Calculated properties

Formula & Space group & Theory & Spectral reflectance R(λ) at 450 nm [%] & Spectral reflectance R(λ) at 550 nm [%] & Spectral reflectance R(λ) at 633 nm [%] & Spectral reflectance R(λ) at 650 nm [%] \\
\hline
orthorhombic Ba$_3$Au$_2$Al$_9$ & No. 71 & r²SCAN & 61 & 59 & 55 & 55 \\